Computed values

Task: estimate the r2SCAN shifted to the HSE06 gap result for Tl2Pd3PtS6 [P-3m1].
Answer: real part of the refractive index at 589 nm with the electric field perpendicular to c 4.76 and index of refraction along c at a wavelength of 589 nm 4.56

Task: estimate the r2SCAN shifted to the HSE06 gap result for trigonal Gd6ZnSi2S14 [No. 143].
Answer: lowest photon energy with direct absorption coefficient α_dir ≥ 1 μm⁻¹ 3.19 eV, calculated optical absorption onset relative to E_g 0.24 eV, lowest photon energy with direct absorption coefficient α_dir ≥ 10 μm⁻¹ 3.42 eV, direct optical absorption coefficient α at λ = 589 nm 0.00 per μm and theoretical maximum power conversion efficiency of a 0.5 μm thick solar cell from direct absorption 3.0 %

Task: estimate the r2SCAN result for orthorhombic ScZr2Ir [No. 71].
Answer: number of electrons in occupied 3d states per Sc atom 1.7, normalized first moment of the occupied Sc 3d projected density of states about E_F -1.93 eV, number of electrons in occupied 4d states per Zr atom 3.2, normalized first moment of the occupied Zr 4d projected density of states about E_F -2.01 eV, number of electrons in occupied 5d states per Ir atom 8.0 and normalized first moment of the occupied Ir 5d projected density of states about E_F -3.25 eV

Q: What does r2SCAN give for tetragonal Mn2Al3 [No. 139]?
A: The CIELAB lightness L* is 81, the color coordinate a* is 0.00, the color parameter b* is 1 and the CIELAB chroma C* is 1.

Task: estimate the r2SCAN+rVV10 result for SrLa2Te4 [Imma].
Answer: hole eff. mass (b direction) 0.83 m_e, hole mass parallel to the c-axis 1.6 m_e and hole effective mass along the a axis 2.2 m_e

Task: estimate the r2SCAN result for Y5In3 [I4/mcm].
Answer: Y 4d partial density of states at the Fermi level per eV per Y atom 0.60, In 5s partial density of states at the Fermi level per eV per In atom 0.014 and In 5p partial density of states at the Fermi level per eV per In atom 0.31

Q: What does r2SCAN+rVV10 give for KSb2F7 [P21/c]?
A: The number of electrons in occupied 2p states per F atom is 5.6 and the centroid of the occupied F 2p PDOS (E_VBM = 0) is -3.34 eV.

Task: estimate the r2SCAN+rVV10 result for tetragonal MgGa2Se4 (magnesium gallium selenide) [No. 121].
Answer: elastic stiffness C11 66.7 GPa, elastic stiffness C12 50.1 GPa, elastic stiffness C13 28.2 GPa, elastic stiffness C33 54.9 GPa, elastic stiffness C44 23.8 GPa and elastic stiffness C66 46.1 GPa